Computed values

When BeAl₂Si₃₄C₃₆ (space group Cm, #8) (no spin) is calculated with DFT (r2SCAN), the formation energy per atom is -0.24 eV atom⁻¹.